Simulation summary

At the HSE06 level, the Σ3 (55-1)/(117)[1-10] asymmetric tilt grain boundary in diamond-cubic Si (remark: from thin grains and few k-points, so it can be tenths of an eV off; the two grains' band edges are offset, which narrows the gap; may depend on the cell's size) shows a theoretical band gap of 0.71 eV, a highest occupied level relative to the bulk valence band maximum of 0.27 eV and a lowest empty level relative to the bulk conduction band minimum of -0.12 eV. According to one-shot HSE06 on r2SCAN+rVV10 orbitals and geometries, a free-standing (101) slab of polar orthorhombic (Pca21) Hf0.5Zr0.5O2 with 6 cation layers ([001] polar axis, Hf and Zr on alternating atomic planes, pristine surfaces) (remark: this method missed its lab check; the k-mesh can miss a band edge) has an ionisation energy (from the bulk band edge, polarization's positive face) of 7.30 eV and an ionisation energy (from the bulk band edge, polarization's negative face) of 8.21 eV. At the LAK on r2SCAN geometries level, an In atom (bonded to 5 O; to 4 O without the defect; 3.04 Å from the defect) at an O vacancy holding one H (charge +1; as H on metal; the missing O was bonded to 2 In and 1 Ga; nearest metals Ga at 1.8 Å, In at 2.2 Å, In at 3.0 Å, Ga at 3.7 Å and Ga at 3.7 Å) in a-InGaZnO4 (remark: such values missed their lab check, which had only other elements; a learned potential made the glass) shows a quadrupole coupling C_Q of ¹¹⁵In of 259 MHz. At the optB88-vdW//rev-vdW-DF2 level, the surface reaction H2O_ads + Cl_ads → HCl_ads + OH_ads on Si-terminated Mo5Si3(110) (remark: not checked against measurements) shows a reaction energy (each species adsorbed separately) of 0.79 eV. According to r²SCAN, a C–H defect pair (C_i–H_i) in carbon in Fd-3m (charge +1, Cs symmetry, atom: the defect's C, with 1 H and 3 C as neighbours) has a single-atom (Einstein) wavenumber (stiffest axis, with all other atoms held) of 1474 cm-1, a single-atom (Einstein) wavenumber (middle axis, with all other atoms held) of 1255 cm-1 and a single-atom (Einstein) wavenumber (softest axis, with all other atoms held) of 1068 cm-1. At the a collision-limit estimate on PBE0-D3(BJ) level, the gas-phase reaction ZnMe(OtBu) → ZnMe + OtBu (remark: not checked against measurements) shows a log10 of an upper bound on the high-pressure rate constant in s⁻¹ (200 °C) of -20.9, a log10 of an upper bound on the high-pressure rate constant in s⁻¹ (300 °C) of -14.0 and a log10 of an upper bound on the high-pressure rate constant in s⁻¹ (400 °C) of -9.2. At the r2SCAN+rVV10 level, initially unpassivated copper (100) surface with nitrogen adsorbed to an areal density of 15.8 atoms/nm² (1.01 nm² surface cell) (remark: a rebuilt layer, which a real surface needn't reach; from a provisional projection) shows a mean ICOHP of the intact back bonds to Cu before the modification (lifted surface Cu bonded to 2 N of the added atoms) of -0.97 eV and a mean ICOHP of the intact back bonds to Cu after the modification (lifted surface Cu bonded to 2 N of the added atoms) of -0.46 eV. According to r2SCAN on HSE06 geometries, a B–P defect pair (B_Si–P_Si) in α-quartz silicon dioxide in P3_221 (charge +1, spin 1/2, about C1 symmetry, nucleus: O with 1 B at 1.47 Å and 1 Si at 1.67 Å, with the most spin) has a quadrupole coupling eQVzz/h of ¹⁷O of 8.03 MHz and a net spin on the atom (in its Voronoi cell) of 0.429 electrons.